Computed values

MgGeO3 (100) (C2/m, no. 12), 21.3 Å slab / WC / electron affinity 4.55 eV
AuAlTe2 (P3m1), (11-20) surface, 8.8 Å film / PBEsol / electron affinity 4.12 eV
HfSSe (P3m1, no. 156), two-dimensional (2D) nanosheet, 5 layers thick / r2SCAN (remark: doubtful) / electron affinity 5.19 eV
Cs2TiCl4Br2 (110) (Imm2, no. 44), 18.0 Å slab / PBE / electron affinity 4.33 eV
tetragonal TlSe (101), 8.1 Å slab / PBE0@PBE / electron affinity 3.56 eV
Ga2S3 (11-20) (R-3, no. 148), 6.2 Å slab / PBEsol (remark: doubtful: the cells may differ in a second way, such as a distortion that only some of them made, so their differences needn't come from the stated change) / electron affinity 3.90 eV
rock-salt BaO (110) (Fm-3m, no. 225), 11.7 Å slab / HSE06@PBE / electron affinity 0.96 eV [measured: BaO (Fm-3m): electron affinity = 1.3 eV]
Sc2S3 (010) (C2/m, no. 12), 5.5 Å slab / vdW-DF-cx / electron affinity 3.66 eV